Calculated properties

Formula & Space group & Method & C44 [GPa] & Voigt-Reuss-Hill Poisson ratio ν_VRH & vL (polycrystal) [km s⁻¹] & Polycrystalline shear wave velocity [km s⁻¹] & θD^el [K] \\
\hline
LiNiRhSc & F-43m, no. 216 & DFT-PBEsol & 54.66 & 0.340 & 5.112 & 2.515 & 351.6 \\
GaPdLaSi & R3m, no. 160 & PET-OMAD-S (machine-learned potential) & 51.71 & 0.336 & 4.421 & 2.196 & 270.8 \\